Simulation summary

[r2SCAN+rVV10] CsLi₂TlTiO₄ (Ima2, orthorhombic): r2SCAN full-QHA average linear CTE at 300 K = 17.9 ppm/K, proportion of the positive part of the thermal expansion coefficient α at 300 K cancelled by phonons with Grüneisen parameter γ < 0, from the r2SCAN functional = 0.00 %
[DFT-r2SCAN] Ca2MgTeO6 (P21/c): r2SCAN full-QHA average linear CTE at 300 K = 9.8 ppm/K, proportion of the positive part of the thermal expansion coefficient α at 300 K cancelled by phonons with Grüneisen parameter γ < 0, from the r2SCAN functional = 0.00 %